Calculated properties

Crystal  Symmetry  System  Functional  Remark  Result
C  Fd-3m  B on C's site next to S on C's site, charge 0, spin 1/2, about Cs symmetry, nucleus: C with 4 C at 1.52 to 1.55 Å, 3.92 Å from the atom with the most spin, mean of 2 alike  r2SCAN on HSE06 geometries  in a test radical the isotropic part was over 25% off the all-electron value  isotropic ¹³C hyperfine coupling a 25.7 MHz; axial ¹³C hyperfine coupling b (A∥ = a + 2b) 1.45 MHz
4H-SiC  P63mc  Cl on C's site next to interstitial N, 4H polytype, charge -1, spin 1/2, on the hexagonal site of C, about Cs symmetry, nucleus: C with 4 Si at 1.85 to 1.89 Å, 4.27 Å from the atom with the most spin, mean of 2 alike  HSE06  -  isotropic ¹³C hyperfine coupling a 14.1 MHz; axial ¹³C hyperfine coupling b (A∥ = a + 2b) 0.83 MHz; net spin on the atom (in its Voronoi cell) 0.010 electrons; net s spin on the atom (in its PAW sphere) 0.002 electrons; net p spin on the atom (in its PAW sphere) 0.004 electrons